- amorphous 10:1:1 indium-gallium-zinc oxide, O atom (bonded to 4 In; 3.28 Å from the defect) at an O vacancy holding one H (charge -1; as H on metal; the missing O was bonded to 3 In; nearest metals In at 2.1 Å, In at 2.2 Å, In at 2.4 Å, Ga at 2.9 Å and In at 3.5 Å): r²SCAN (remark: not checked against measurements; a learned potential made the glass; it may ionize in a larger cell; metals trap two of the electrons, and in HSE06 such forms are almost never as stable as charge +1; includes a lasting rearrangement of the glass; without the cell's charged background, about 0.2 eV higher per unit of positive charge; with the core hole its sign may differ) O 1s binding energy shift in the initial-state approximation, relative to the O mean in the pristine film 0.23 eV, initial-state O 1s core-level binding energy shift relative to the same atom in the defect-free structure 0.08 eV
- H-passivated Si(001)-(2×1) with nonrebonded SB step edges, reaction GeH2(g) + H* → GeH3* (insertion in a surface bond) at a surface Si atom at a step's edge, 4.73 nm² surface cell: HSE06-D3(BJ)//r2SCAN+rVV10 (remark: not checked against measurements) energy barrier measured from the adsorbed state 0.32 eV, transition state energy with respect to the isolated reactants -0.77 eV, backward reaction barrier 1.42 eV
- the gas-phase dissociative electron attachment e⁻ + TeMe(SiH3) → Te(SiH3) + CH3⁻: PBE0-D3(BJ)//ωB97X-D3(BJ) (remark: not checked against measurements) thermodynamic energy threshold E_thr at 0 K 2.26 eV
- Si2CN4 in Aea2, interstitial Cl: HSE06 (remark: a lower state may be missing; this method missed its lab check) most positive stable charge state 1 e, lowest thermodynamically stable charge state -1 e
- amorphous InGaZnO4 of low density (4.75 g/cm³), In atom (bonded to 5 O; 3.44 Å from the defect) at interstitial H (charge -1; as H on metal; nearest metals Ga at 1.6 Å, Ga at 2.0 Å, Ga at 2.8 Å, Zn at 3.3 Å and In at 3.4 Å): HSE06 on r2SCAN geometries (remark: such values missed their lab check, which had only other elements; a learned potential made the glass; usually not the lowest form at this charge) ¹¹⁵In NQCC (C_Q) 276 MHz
- Zn on Ge's site in free-standing monolayer GeSe (puckered): dielectric-dependent range-separated hybrid r2SCAN (remark: an unsure charge correction; such values missed their lab check) (2+/0) defect level above the top of the valence band -0.26 eV, (2+/0) defect level below the bottom of the conduction band 2.91 eV, (+2/0) charge transition level relative to the vacuum level -5.77 eV
- amorphous In-Ga-Zn oxide (In:Ga:Zn = 4:2:3), O atom (of a hydroxyl; neighbours Ga at 2.11 Å (which has 6 O), In at 2.18 Å (6 O), In at 2.51 Å (6 O); H at 1.008 Å; 1.01 Å from the defect) at interstitial H (charge +1; as a hydroxyl; nearest metals Ga at 2.5 Å, In at 2.5 Å, In at 2.6 Å, Ga at 2.7 Å and In at 2.8 Å): r²SCAN (remark: such values missed their lab check; a learned potential made the glass) C_Q(¹⁷O) -3.37 MHz, EFG asymmetry parameter η 0.78
- B-ditantalum pentoxide, Al incorporated on the Ta sublattice: DD-RSH-CAM zero-phonon line for electron capture in charge state -1 3.44 eV, structural relaxation energy after a defect of charge -1 captures an electron 2.01 eV, average phonon energy ⟨ħω⟩ for electron trapping at a defect of charge -1 53 meV, Huang–Rhys factor S (lower bound, electron capture, q = -1) 37.7, classical NMP barrier (e⁻ capture, initial charge state -1) 0.26 eV, vertical emission energy for radiative electron capture by the -1 state 1.44 eV
- sinoite (disilicon dinitride oxide), Ti incorporated on the Si sublattice, charge -2, spin 1, about C1 symmetry, nucleus: Si with 1 O at 1.64 Å and 3 N at 1.64 to 1.75 Å, 3.31 Å from the atom with the most spin: PBEsol on HSE06 geometries (remark: this charge is never the stable one; the ground state is unsure; the isotropic part lacks core polarization) isotropic part of the ²⁹Si hyperfine tensor -37.8 MHz, anisotropic ²⁹Si hyperfine constant b (A∥ = a + 2b) -0.69 MHz
- S substituting for Sc at the coincidence interface of Al3Sc(111) with Ti(0001), one solute atom per 0.87 nm², matched at 1:4 surface cells, rotated by 0°, Ti strained by -1.6% and -1.6%: r²SCAN (remark: this method missed its lab check; an idealized interface, with no sites tried inside the Ti; the conductor would break within itself first) Rice-Wang ΔW_sep per solute, solute retained on the cleaved Ti surface (< 0 embrittling) -1.07 eV, work of separation with solute minus that without, per area (solute on the Ti side of the fracture) -0.20 J/m2
- Ru4 cluster on freestanding monolayer MoS2 with one in 16 top S atoms missing, lowest-energy isomer identified, without surface reaction: HSE06+D3(BJ)//r2SCAN+rVV10 (remark: the same calculation in r2SCAN+rVV10 missed its lab check; rests on an intact structure that is metastable against reacting with the surface) cluster binding energy per atom with respect to atoms in vacuum (> 0 if bound) 3.90 eV
- a free-standing (001) film of 3 cation layers cut from polar orthorhombic (Pca21) HfO2, polar axis c, with 2 H2O taken up on each face and 1 × (H⁺ taken off on the positive face and H⁺ added on the negative face) per 26 Å² cell: r2SCAN+rVV10 (remark: not checked against measurements; sensitive to the arrangement of H) E_vac(P+ face) − E_vac(P− face) 0.48 eV, ionisation energy minus that of the adsorbate-free film (taken from the bulk valence band edge, mean of both sides) -1.78 eV
- In2O3 (Ia-3) with Ge on 3.12% of the In sites (9.5×10²⁰ cm⁻³), periodic array of neutral dopants, site beside 6 O, at the undoped r2SCAN lattice, site symmetry -3, no spin-orbit coupling: r²SCAN (remark: not checked against measurements; another form is close in energy, and other methods may prefer it) doping-induced valence band edge shift (aligned at the host cores) -0.014 eV, unfolded weight at the valence band edge E_v 92 %, fraction of the valence band edge state on germanium 0.0 %, change in CBM energy due to doping, with the host atom cores as reference -0.114 eV, CBM spectral weight 97 %, atom-projected weight of Ge at the conduction band edge E_C 2.2 %
- isolated system of one neutral neon atom and one neutral thallium atom, pair energy minus the sum of the isolated-atom energies, lowest state found: scalar-relativistic LDA (remark: not checked against measurements; lacks spin-orbit coupling, which matters here) interatomic potential energy U(r) at r = 1.5 Å 11.59 eV, interatomic potential energy U(r) at r = 1.6 Å 7.553 eV, interatomic potential energy U(r) at r = 1.8 Å 3.216 eV, interatomic potential energy U(r) at r = 2 Å 1.337 eV, interatomic potential energy U(r) at r = 2.2 Å 0.513 eV, interatomic potential energy U(r) at r = 2.4 Å 0.157 eV
- tetragonal (P42/nmc) ZrO2 with Ca on 3.12% of the cation sites and compensating vacancies on 1.56% of the O sites, clamped to the polar phase's (111) plane at -2% biaxial strain, in its own lowest orientation, one quasi-random Zr31CaO63 cell: r2SCAN+rVV10 (remark: not checked against measurements) smallest pseudocubic lattice constant 5.078 Å, intermediate-length cell edge in the pseudocubic setting 5.079 Å, length of the longest pseudocubic cell edge 5.192 Å
- SiC* on Al/Sc-terminated Al3Sc(111): rev-vdW-DF2 d(C_ads–Al_surf), shortest 2.00 Å, d(C_ads–Sc_surf), shortest 2.12 Å, d(Si_ads–Al_surf), shortest 2.58 Å, C–Si bond length in the adsorbate 1.85 Å
- Sc/Ta co-doped orthorhombic Pbcn HfO2 with 12.5% Sc and 12.5% Ta on the cation sites, unstressed, disorder represented by a single Hf24Sc4Ta4O64 quasirandom cell: LDA (remark: not checked against measurements) relative energy with respect to the ferroelectric Pca2_1 phase 96.4 meV per formula unit
- the 180° domain wall on (100) in tetragonal PbTiO3, at +2% biaxial strain across the polar axis: GGA-PBEsol (remark: not checked against measurements; a lower form on the path isn't counted) wall energy 116.5 mJ/m²
- CH3CHC/Mo(110) adsorption system: rev-vdW-DF2 (remark: some starts fell apart, so it may be short-lived) total net Bader charge summed over the adsorbate atoms -1.07 e, Δφ on adsorption at 1.12 nm² per adsorbate -0.27 eV, highest adsorbate normal-mode frequency (harmonic approximation) 3015 cm⁻¹
- periodic bulk crystal of ZnO in P63mc, etch reaction ZnO(s) + 2 HCl(g) + N2H4(g) → ZnCl2(N2H4)(g) + H2O(g): r2SCAN+rVV10 ΔE_rxn per atom removed (overall reaction) -0.96 eV
- gas-phase oxidative addition Rh(EtCp)(CO) + NH3 → RhH(EtCp)(NH2)(CO): PW6B95-D3(BJ)//ωB97X-D3(BJ) (remark: the same calculation in ωB97M-V missed its lab check on activation energies) singlet TS enthalpy relative to isolated reactants (T = 298 K) 8.8 kJ/mol
- Pt_Al defect in the topmost plane of the Al-terminated (110) surface of Al3Ta: rev-vdW-DF2 vertical position of Pt above the clean surface's outermost atoms -0.12 Å, off-site displacement of Pt 0.12 Å, shortest d(Pt–Al) 2.50 Å, shortest d(Pt–Ta) 2.84 Å, AIM atomic charge q_Pt -2.29 e, largest host-lattice atomic displacement u_max 0.14 Å
- ditungsten nitride (W2N) in I4_1/amd, random vacancies on the W sublattice, 12.0 defects per 100 lattice sites, i.e. 18% of the W sublattice: GGA-PBEsol typical spacing from one nitrogen atom to the closest other nitrogen atom 2.79 Å, typical nearest-neighbor distance from N to W 2.04 Å, typical spacing from one tungsten atom to the closest other tungsten atom 2.68 Å
- gas-phase dissociation ZrCl3(OEt)⁺ → ZrCl2(OEt)⁺ + Cl: ωB97M-V//ωB97X-D3(BJ) (remark: not checked against measurements) ΔE_diss(0 K) 1.78 eV
- amorphous silicon nitride with excess silicon and 13 at.% incorporated H (SiN:H, simulated as Si52N56H16), reaction Si-N + HF → Si-F + H-N of one molecule with one Si-N bond, at one 1.79 Å bond picked for a low product, with the attacked Si bonded to 3 N and 1 Si, and the leaving N to 3 Si at angles of 111° and 128° to the bond: transition-state theory on r2SCAN+rVV10 (remark: not checked against measurements; the glass is a bond-switching model; may be several orders of magnitude too high; the highest of 2 saddles; no tunnelling or back reaction) log10(k/s⁻¹) at 25 °C, with the molecule already next to the bond 5.8, log10 of the reaction rate per bond in s⁻¹ at 25 °C, in equilibrium with the gas at 1 bar 3.0
- Ru(0001) with 4.0 F/nm² on the terrace, etch step *RuF4 + *F → RuF5(g) (the Ru is an adatom, and takes F from the terrace), 1.01 nm² surface cell: RPBE//r2SCAN+rVV10 (remark: not checked against measurements; its electronic state is in doubt) activation energy from the initial state 0.50 eV, activation energy of the reverse reaction, measured from the adsorbed products 0.14 eV
- a free-standing (101) film of 7 cation layers cut from polar orthorhombic (Pca21) Hf0.5Zr0.5O2, polar axis c, Hf and Zr in alternate planes, bare: r2SCAN+rVV10 (remark: not checked against measurements) average Bader charge on the cations of cation plane 7, counting from the surface with positive polarization charge 2.59 e
- Cu in Fm-3m, in shear on (001) along [110], other stresses relaxed: r²SCAN strain perpendicular to the slip plane at a shear strain of 1.4% 0.1 %, strain perpendicular to the slip plane at a shear strain of 3.5% 0.4 %, strain perpendicular to the slip plane at a shear strain of 7% 1.5 %, strain perpendicular to the slip plane at a shear strain of 10.5% 2.9 %, strain perpendicular to the slip plane at a shear strain of 14% 4.5 %
- wurtzite-type Al0.75Sc0.25N with boron substituted on 8.33% of the cation sites, (0001) film, biaxial strain ε = -2%, one quasi-random cation arrangement in an Al32Sc12B4N48 cell: r2SCAN+rVV10 (remark: not checked against measurements) lattice parameter a 3.142 Å, lattice parameter c 5.051 Å
- amorphous 2:1:3 indium-gallium-zinc oxide, Zn atom (bonded to 4 O and 1 H; to 4 O without the defect; 2.04 Å from the defect) at an O vacancy holding two H (charge 0; as two H on metals; the missing O was bonded to 1 In and 2 Zn; nearest metals Zn at 2.2 Å, In at 2.2 Å, Zn at 2.4 Å, In at 2.9 Å and Zn at 3.2 Å): r²SCAN (remark: such values missed their lab check; a learned potential made the glass; the sign means little, as η is near 1) ⁶⁷Zn quadrupolar coupling constant C_Q 15.7 MHz, EFG asymmetry parameter η 0.97
- H_i in a-In-Ga-Zn-O (In:Ga:Zn = 3:1:2), q = -1, H–Zn = 1.71 Å, H–In = 1.88 Å, nearest O at 2.55 Å from H: r²SCAN (remark: a learned potential made the glass; this method's wavenumbers just missed their lab check) highest harmonic vibrational frequency of H 1491 cm⁻¹, QTAIM charge of H -0.44 e
- gas-phase dissociative ionization e⁻ + Ru(allyl)I → Ru(allyl) + I⁺ + 2 e⁻: B2GP-PLYP-D3(BJ)//ωB97X-D3(BJ) (remark: not checked against measurements; includes a large, rough spin-orbit shift) thermodynamic energy threshold E_thr at 0 K 13.28 eV